Compound, System, Theory, Remark, Arrhenius activation energy of molecular desorption at 250 °C [eV], log10 of the first-order rate constant for molecular desorption in s⁻¹ at 150 °C, log10 of the first-order rate constant for molecular desorption in s⁻¹ at 250 °C, log10 of the first-order rate constant for molecular desorption in s⁻¹ at 350 °C
"methylated a-SiO₂ representing SiOCH, with surface densities of 2.8 nm⁻² for Si-CH₃ and 1.4 nm⁻² for OH", "1-hexene adsorbed, 1.45 nm² supercell", transition-state theory on rev-vdW-DF2//r2SCAN+rVV10, not checked against measurements; one patch of a glass that a learned potential made; the slab may have a lower form, 0.52, 10.8, 12.0, 12.8